Computed values

Task: estimate the r2SCAN+U shifted to the HSE06 gap result for CoMnFe(PO4)3 (Pm).
Answer: static index of refraction (electronic only) 1.92, ε_inf 3.67, refractive index n (λ = 589 nm) 2.02, birefringence in the long-wavelength limit 0.154, birefringence at a wavelength of 589 nm 0.204 and photon energy hν at the 1 per micron onset of direct absorption 2.53 eV

Q: What does r2SCAN meta-GGA give for AgBi2PuO8 (#12)?
A: The n(Ag 4d) per atom summed over filled states is 9.1, the occupied Ag 4d band center relative to the Fermi level is -4.44 eV, the n(Bi 6s) per atom summed over filled states is 1.7, the occupied Bi 6s band center relative to the Fermi level is -8.58 eV, the n(Bi 6p) per atom summed over filled states is 1.2 and the occupied Bi 6p band center relative to the Fermi level is -4.36 eV.

Q: What does r2SCAN meta-GGA give for BaCa(BO3)F (#8)?
A: The elastic modulus c44 is 25.3 GPa, the elastic modulus c55 is 32.5 GPa, the elastic modulus c66 is 6.7 GPa, the elastic modulus c15 is -1.7 GPa, the elastic modulus c25 is -1.4 GPa and the elastic modulus c35 is 0.5 GPa.

Task: estimate the r2SCAN + spin-orbit coupling result for 2H-AgGaO2 (#194).
Answer: r²SCAN energy gap with spin-orbit interaction 1.13 eV
Measurements on AgGaO2 (β, cristobalite type) find a band gap of 2.18 eV.

Q: What does r2SCAN+U give for CsFe(SO4)2 (#164)?
A: The ΔE to next VB (same spin) is 0.00 eV.

Q: What does r2SCAN meta-GGA give for MoPd6Pt2 (#12)?
A: The density of states at the Fermi energy is 0.77 per eV per atom.

Q: What does r2SCAN meta-GGA give for LaAu7Ga5 (Imm2)?
A: The average Bader volume per La atom is 20.4 Å³, the average Bader volume per Au atom is 21.4 Å³ and the average Bader volume per Ga atom is 13.4 Å³.

Q: What does r2SCAN meta-GGA give for MnFeGa (#62)?
A: The nearest-neighbour Fe–Ga distance is 2.48 Å and the nearest-neighbour Mn–Ga distance is 2.54 Å.

Q: What does r2SCAN+rVV10 give for KLiSeCl6 (P312)?
A: The me* (DOS) is 4.9 m_0, the effective density of states in the conduction band at 300 K is 2.7e+20 cm^-3, the energy of the next conduction band above the lowest one is 0.13 eV, the hole effective mass mp* is 20 m_0, the mh* (DOS) is 25 m_0 and the effective valence band density of states (300 K) is 3.1e+21 cm^-3.

Q: What does r2SCAN meta-GGA give for La2Y3Sn4 (#14)?
A: The n(La 5d) per atom summed over filled states is 2.0, the occupied La 5d band center relative to the Fermi level is -1.74 eV, the n(La 4f) per atom summed over filled states is 0.1, the occupied La 4f band center relative to the Fermi level is -1.15 eV, the n(Y 4d) per atom summed over filled states is 2.0 and the occupied Y 4d band center relative to the Fermi level is -1.78 eV.

Q: What does HSE06 hybrid DFT give for YAg3Se3 (#148)?
A: The calculated lowest direct bandgap is 1.61 eV, the calculated band gap with SOC is 1.49 eV and the calculated spin-orbit-corrected direct band-gap energy is 1.49 eV.

Task: estimate the r2SCAN+rVV10 result for Se3S2 (#9).
Answer: elastic modulus c46 2.1 GPa